{"compound": "near-interface V_C-H defect at SiO2 on the polar faces of 4H-SiC", "system": "3.8 Å from the SiO2/4H-SiC(0001) Si-face interface (interface 1), on the 4H-SiC side", "method": "HSE06", "remark": "one site in one model", "total spin magnetic moment (q = 0) [μB]": 1, "shortest bond length of the H atom, to Si, charge state 0 [Å]": 1.470, "IAO atomic charge of H for the defect in charge state 0 [e]": -0.14, "maximum Hirshfeld spin moment on a single atom (Si), charge state 0 [μB]": 0.34}
{"compound": "Al(CH3)2Cl(ads) → Al(CH3)Cl(ads) + CH3(ads) on η2-phase CuAl(001), Al/Cu-terminated, Miller indices referred to axes b < c < a", "method": "rev-vdW-DF2", "Al-C bond length in the transition state (breaking bond) [Å]": 2.60, "imaginary frequency of the transition state (magnitude, rigid slab) [1/cm]": 109, "q_Bader(ads) at the TS [e]": -0.64, "ZPVE correction to the forward barrier height [eV]": -0.02}
{"compound": "perovskite-type CaTiO3 in which neodymium replaces 1 of the calcium atoms and aluminum replaces 1 of the titanium atoms in 8 formula units", "system": "one quasirandom arrangement, vanishing stress tensor, sp. gr. P1, pseudocubic directions labeled so that a ≤ b ≤ c", "method": "r2SCAN+rVV10", "remark": "not checked against measurements", "lattice constant a [Å]": 3.801, "b lattice parameter [Å]": 3.803, "unit cell parameter c [Å]": 3.811, "volume per formula unit [Å^3]": 55.07}
{"compound": "tetragonal SrTiO3", "system": "Rh_{Ti} defect, spin magnetic moments of 1 and 0 μB in charge states 0 and -1, respectively", "method": "DD-r2SCAN", "remark": "depends on the cell's size; may include a distortion of the host itself", "E(0/-) - E_VBM [eV]": 1.49, "E_CBM - E(0/-) [eV]": 2.26}
{"compound": "hydroxylated MgO(111) with 13.1 bridging OH per nm²", "system": "reaction O-Mg(C5H5)* + O3 → O-Mg(C5H5O3)* (oxidant's insertion; following O-H* + MgCp2 → O-Mg(C5H5)* + CpH; the grafted Mg is bonded to one O and two OH of the surface), cell cross-section 0.91 nm² parallel to the surface", "method": "r2SCAN+rVV10", "ZPE(product) − ZPE(separated reactants) [eV]": 0.13}
{"compound": "gas-phase dissociative electron attachment e⁻ + LaCl2(OSiMe3) → LaCl2 + OSiMe3⁻", "method": "r2SCAN-D4//ωB97X-D3(BJ)", "remark": "not checked against measurements", "thermochemical threshold E_th(0 K) [eV]": 2.74}
{"compound": "cation-codoped polar orthorhombic ZrO2 containing Y (6.25% of cation sites) and W (3.12% of cation sites)", "system": "stress-free, one SQS (Zr29Y2WO64), homogeneous switching, polar layers become spacers and spacers become polar", "method": "HSE06 on r2SCAN+rVV10 geometries", "remark": "not checked against measurements", "transition-state energy for polarization switching, relative to the initial polar state [meV per formula unit]": 29.6}
{"compound": "amorphous oxide of In and Zn in the atomic ratio 2:1", "system": "Zn atom (bonded to 5 O at 1.90 to 2.21 Å), quenched structure 6, no defects", "method": "r2SCAN", "remark": "such values missed their lab check; a learned potential made the glass", "⁶⁷Zn quadrupole coupling constant (C_Q) [MHz]": 13.4, "quadrupole asymmetry parameter η": 0.45}
{"compound": "clean (001) surface of tetragonal, β-Mo2N-structured W2N", "system": "ordered monolayer of the carboxylic acid C19H38O2 (R-COOH → RCOO* + ½ H2, R = octadecyl), areal density 5.46 nm⁻², 1-molecule supercell", "method": "rev-vdW-DF2", "remark": "not checked against measurements; the uncoated surface has a lower, rebuilt form", "monolayer formation energy per molecule from the uncoated substrate and the vapor (negative values favorable) [eV]": -4.24, "area-normalized reaction energy with respect to the uncoated substrate and the vapor (negative values favorable) [eV/nm²]": -23.1}
{"compound": "gas-phase ion-pair formation e⁻ + Hnacnac → CH3NHC(CH2)CHC(CH3)NCH3⁺ (rearranged) + H⁻ + e⁻", "system": "parent molecule: N,N'-dimethyl-2,4-pentanediimine (enamine)", "method": "CCSD(T)//ωB97X-D3(BJ)", "remark": "not checked against measurements", "thermochemical threshold E_th(0 K) [eV]": 9.68}
{"compound": "amorphous oxide of Ga and Zn in the atomic ratio 1:2", "system": "O atom (bonded to 2 Ga and 1 Zn; 1.87 Å from the defect) at interstitial H (charge -1; as a hydroxyl; nearest metals Ga at 2.3 Å, Zn at 2.4 Å, Ga at 2.6 Å, Ga at 2.7 Å and Zn at 2.8 Å)", "method": "LAK on r2SCAN geometries", "remark": "such values missed their lab check; a learned potential made the glass; it may ionize in a larger cell; metals trap two of the electrons, and in HSE06 such forms are almost never as stable as charge +1", "electric quadrupole coupling constant C_Q of the O-17 nucleus [MHz]": 5.25}
{"compound": "m-ZrO2", "system": "Ti_{Zr}-Ge_{Zr} complex, charge -2, atom: O with 1 Ti at 1.85 Å, 1 Ge at 2.02 Å and 1 Zr at 2.18 Å, 1.9 Å from the defect", "method": "r2SCAN", "O Bader charge q (ground state) [e]": -1.20, "O Bader charge variation ΔQ with respect to the perfect lattice [e]": 0.10}
{"compound": "O3* → O2* + O* on Rh(211) precovered with 7.5 O/nm²", "system": "1.07 nm² of surface per periodic cell", "method": "harmonic transition-state theory on RPBE//rev-vdW-DF2", "remark": "the layer rearranges into a higher form than its reference, and a lower one may exist; any barrier to entering the layer is left out; no saddle, as the path falls straight to the products", "log10(s_r) at 300 °C, with s_r the reactive sticking coefficient without blocking by the layer": 0.0}
{"compound": "O vacancy with added 2 H near the interface of SiO2 on Si0.75Ge0.25(001) strained to Si", "system": "at a depth of 0.3 Å in the Si0.75Ge0.25 from interface 1", "method": "HISS", "remark": "one site in one model; not checked against measurements", "passivation energy gain relative to 2 free H atoms (positive = bound), for charge 0 both with and without the added atoms [eV]": 5.15, "binding energy relative to 2 atomic H (positive if bound), E_F = 0 at the Si0.75Ge0.25 VBM [eV]": 5.15, "binding energy relative to 2 free H atoms (positive if bound), Fermi level at mid-gap of Si0.75Ge0.25 [eV]": 5.15, "E_b(2 H), free-atom reference, positive if bound, E_F at E_C(Si0.75Ge0.25) [eV]": 5.15}
{"compound": "amorphous oxide of In and Zn in the atomic ratio 1:5", "system": "O atom (bonded to 4 Zn; 3.33 Å from the defect) (the lower in shift of 2 such) at an O vacancy (charge 0; the missing O was bonded to 1 In and 3 Zn; nearest metals Zn at 1.7 Å, Zn at 1.7 Å, Zn at 1.7 Å, In at 2.5 Å and In at 3.4 Å)", "method": "r2SCAN", "remark": "not checked against measurements; a learned potential made the glass; with the core hole its sign may differ", "initial-state O 1s core-level binding energy shift relative to the O average in the defect-free film [eV]": 0.08, "initial-state oxygen 1s core-electron binding energy minus that of the same atom without the defect [eV]": -0.06}
{"compound": "Ag", "space_group": "Fm-3m", "system": "migration of the chlorine interstitial, at the highest-energy saddle point for 3D diffusion, Cl coordinated by 4 Ag", "method": "r2SCAN", "q_Bader(Cl) [e]": -0.51, "V_Bader(Cl) [Å^3]": 17.0}
{"compound": "amorphous Ga2O3", "system": "Ga atom (bonded to 4 O; 3.35 Å from the defect) at an O vacancy holding one H (charge -1; as H on metal; the missing O was bonded to 3 Ga; nearest metals Ga at 1.5 Å, Ga at 1.8 Å, Ga at 2.2 Å, Ga at 3.3 Å and Ga at 3.4 Å)", "method": "LAK on r2SCAN geometries", "remark": "such values missed their lab check; a learned potential made the glass; metals trap two of the electrons", "gallium-71 quadrupolar coupling C_Q [MHz]": -20.5}
{"compound": "alpha-Al2O3", "space_group": "R-3c", "system": "Co on Al's site, charge -2, spin 1, about C3 symmetry, nucleus: Co with 6 O at 2.04 to 2.18 Å, part of the defect and with the most spin", "method": "HSE06", "spin density integrated over the atom's Voronoi cell [electrons]": 1.885, "l = 0 projected spin population in the atom's PAW sphere [electrons]": 0.003, "integrated p spin density inside the atomic PAW sphere [electrons]": 0.009, "d-orbital spin population in the atom's PAW sphere [electrons]": 1.883}
{"compound": "atomic Cl adsorbed on Al/Co-terminated CoAl(110) precovered with 5.5 C2H5 per nm²", "system": "0.91 nm² cell", "method": "r2SCAN+rVV10//rev-vdW-DF2", "remark": "the same calculation in rev-vdW-DF2 missed its lab check on clean surfaces; the layer rearranges into a higher form than its reference, and a lower one may exist; the search may have missed a lower arrangement of the layer; the slab's lower magnetic state isn't used", "adsorption energy (negative values indicate binding) [eV]": -3.38, "change in adsorption energy relative to the clean surface (positive = weaker binding) [eV]": 0.61}
{"compound": "the reaction Si3H8* → SiH3SiH2SiH2* + H* on Si-terminated TaSi2(10-12) precovered with 6.5 I per nm²", "system": "1.53 nm² cell", "method": "RPBE//rev-vdW-DF2", "remark": "not checked against measurements; the surface itself rearranges; an adsorbed state may be short-lived; it may split as it lands; the search may have missed a lower arrangement of the layer", "reaction energy relative to isolated adsorbed species, without coadsorbate interactions [eV]": 1.91}
{"compound": "rutile TiO2/GeO2 (101) superlattice", "system": "2:2 cation layers per repeat, no external stress", "method": "HSE06 on r2SCAN+rVV10 geometries", "remark": "not checked against measurements", "energy with respect to 0.5 rutile TiO2 + 0.5 rutile GeO2 [meV per formula unit]": 62.6}
{"compound": "C on O's site with added H near the interface of amorphous Al2O3 on β-Ga2O3(-201)", "system": "at a depth of 3.4 Å inside the β-Ga2O3, measured from interface 1", "method": "HSE06", "remark": "one site in one model; a metastable level; this method missed its lab check", "thermodynamic transition level ε(+2/+1) relative to the β-Ga2O3 VBM [eV]": 2.02, "thermodynamic transition level ε(+1/0) relative to the β-Ga2O3 VBM [eV]": 2.97, "thermodynamic transition level ε(0/-1) relative to the β-Ga2O3 VBM [eV]": 2.56}
{"compound": "a free-standing (001) film of 6 cation layers cut from polar orthorhombic (Pca21) Hf0.5Zr0.5O2", "system": "polar axis c, Hf and Zr in alternate planes, 1×2 cell, with 2 × (OH⁻ added on the positive face and H⁺ added on the negative face), doped with 1 Zn for Hf and 1 O vacancy per 53 Å² cell, dopants in the middle layers", "method": "r2SCAN+rVV10", "remark": "not checked against measurements; the doped film is only metastable; includes a rearrangement of a face", "E_sol relative to wurtzite ZnO (taken up) and monoclinic HfO2 (given off) [eV per Zn]": 1.247}
{"compound": "As dangling bond (backed by one As, one Ga and one In) with added NH2 near the interface of Al2O3 on As-terminated In0.5Ga0.5As(001)", "system": "1.3 Å from interface 2 on the In0.5Ga0.5As side, bottom As-terminated In0.5Ga0.5As(001) surface in contact with Al2O3", "method": "TASK", "remark": "one site in one model; a lower structure may be missing; the passivant also bonds to other atoms; the defect moves or rebonds away from this site; its depth differs with its charge; the same calculation in HSE06 missed its lab check", "thermodynamic charge transition level ε(0/-2) referenced to the In0.5Ga0.5As valence band maximum [eV]": 0.53}